Simulation summary

Cd$_2$Zn$_2$STe$_3$ (space group Pm, monoclinic), substitutional In on the Zn site (next to 4 Te), sublattice concentration 1/8; SevenNet-l3i5 (machine-learned potential); substitution energy 0.1 eV
Ba2CdAsBi (space group Cmc21), Si substituting for As, 1 in 6; DFT-LDA (remark: doubtful: it includes the strain energy of another functional's geometry); substitution energy 2.1 eV
Mg$_2$Sc$_3$Ni$_3$ (space group P6$_3$/mcm, hexagonal), substitutional Au on the Ni site, sublattice concentration 1/12; HSE06 hybrid DFT; substitution energy -0.8 eV
Y$_6$Co$_2$Zn (space group Immm, orthorhombic), substitutional Ta on the Y site (13-fold site), sublattice concentration 1/24; DFT (PBEsol); substitution energy 1.1 eV
WMo4S4Se6, Sb substituting for Se (site 1 of 6) in a sheet, 1 in 12; MACE-MPA-0 (machine-learned potential); substitution energy 1.5 eV
Cd$_2$SSe (space group P$\bar{1}$, triclinic), substitutional Br on the S site (site 1 of 2), sublattice concentration 1/9; WC (remark: doubtful: it includes the strain energy of another functional's geometry); substitution energy -0.7 eV
Ca2Pt6Si3 (space group P31m), Sn substituting for Si, 1 in 9; BEEF-vdW; substitution energy 1.0 eV
BaPtZn (space group P6$_3$/mmc, hexagonal), substitutional Al on the Zn site, sublattice concentration 1/12; r2SCAN meta-GGA; substitution energy -0.2 eV
In$_6$Ga$_2$As$_5$Sb$_3$ (space group Cm, monoclinic), substitutional P on the Sb site (site 2 of 3), sublattice concentration 1/6; DFT (PBEsol); substitution energy -0.1 eV
GaGeSb (space group P$\bar{3}$m1, trigonal), substitutional As on the Ge site, sublattice concentration 1/8; DFT (PBEsol); substitution energy 0.4 eV
Mg$_3$Au$_2$Zn$_4$ (space group C2/m, monoclinic), substitutional Li on the Zn site (next to 2 Au, 6 Mg and 2 Zn), sublattice concentration 1/16; r²SCAN+SOC (remark: doubtful: it includes the strain energy of another functional's geometry); substitution energy -0.2 eV
Sc$_2$AgGa (space group P4/mmm, tetragonal), substitutional Ge on the Ga site, sublattice concentration 1/8; PET-MAD-S 1.6 (machine-learned potential); substitution energy -0.2 eV
strontium tungstate (SrWO$_4$) (space group C2/c, monoclinic), substitutional Rh on the W site, sublattice concentration 1/4; r²SCAN+rVV10; substitution energy 9.2 eV
Cd$_2$Sn$_2$As$_3$Sb (space group C2, monoclinic), substitutional Se on the As site (site 1 of 2), sublattice concentration 1/12; GAM (remark: doubtful: it includes the strain energy of another functional's geometry); substitution energy -0.3 eV
Cr$_{23}$C$_6$ (space group Fm$\bar{3}$m, cubic), substitutional Cd on the Cr site (4-fold site), sublattice concentration 1/23; r2SCAN meta-GGA; substitution energy 1.8 eV
Sc$_2$Pd$_2$Ag (space group P4/mbm, tetragonal), substitutional Ni on the Pd site, sublattice concentration 1/12; DFT (PBEsol); substitution energy 0.7 eV